formula; space group; method; maximum magnetic moment on an individual atom [Bohr magnetons]; net magnetization [T]; magnitude of the spin polarisation P at the Fermi energy [%]; energy of the lowest non-ferromagnetic order relative to the ferromagnetic state [meV per magnetic atom]
Fe2Sc2Te5; Cmc2_1, no. 36; r²SCAN; 3.21; 0.00; 0.00; -9